With rev-vdW-DF2, we obtain for CH₃C(C)C(CC)CHCHCC(a) → CCCHCHCCC(a) + CH₃CC(a) on the ruthenium (0001) surface (remark: not checked against measurements) a ΔEr (each adsorbed species calculated separately) of 0.01 eV.

With rev-vdW-DF2//r2SCAN+rVV10, we obtain for the reaction C2H5S* → C2H5* + S* at a full inhibitor layer of diethyl sulfide (bound by Et2S → C2H5S* + C2H5*; 2.6 per nm²) on bare Mo(110) (1.54 nm² cell) (remark: r2SCAN+rVV10 missed its lab check on layers' densities and losses; other bonds change too; the products may lie far above their lowest places; the reference surface relaxed to a lower form) a reaction energy with products adsorbed of -0.44 eV.

Calculations on the reaction O-H* + Ru(EtCp)2 → O-Ru(EtCp)* + EtCpH (Ru(EtCp)2 = bis(ethylcyclopentadienyl)ruthenium) at a full inhibitor layer of benzotriazole (bound by benzotriazole + OH* → C6H4N3* + H2O; 2.1 per nm²) on amorphous SiO2 with 4.1 OH per nm² (1.45 nm² cell) with optB88-vdW//r2SCAN+rVV10 (remark: not checked against measurements; one patch of a glass that a learned potential made; the slab has a lower form) yield a final-state energy with products adsorbed, relative to reactants at infinite separation of 0.13 eV.

Calculations on the etch step *WI2 + *I → WI3(g) (the W is an adatom, and takes I from the terrace) on W(110) with a terrace I density of 0.9 per nm² (1.13 nm² cell) with r2SCAN+rVV10 (remark: not checked against measurements; other bonds change too) yield a surface reaction energy before product desorption of 0.36 eV.